Computed values

- MgO in Fm-3m, Ni on Mg's site, charge -1, spin 1/2, about D2h symmetry, nucleus: Mg with 6 O at 2.05 to 2.11 Å, 4.2 Å from the atom with the most spin, mean of 2 alike: r2SCAN on HSE06 geometries quadrupole coupling eQVzz/h of ²⁵Mg -1.86 MHz, net spin on the atom (in its Voronoi cell) 0.003 electrons